Computed values

We ran r2SCAN on a pair made of a B atom occupying a Si lattice site and a Ge atom occupying a Si lattice site in β-Si3N4 [P63/m, No. 176] (charge -1, atom: N with 1 B at 1.58 Å, 1 Si at 1.71 Å and 1 Ge at 1.81 Å, 1.6 Å from the defect) and found that its ground-state Bader charge of N is -2.02 e and its shift in the QTAIM atomic charge of N from its value in the defect-free crystal is 0.31 e.